| formula | space group | functional | DOS within ~0.2 eV of E$_F$ [states/eV per atom] |
|---|---|---|---|
| AlIn2Se2S2 | C2/m | DFT-r2SCAN | 0.220 |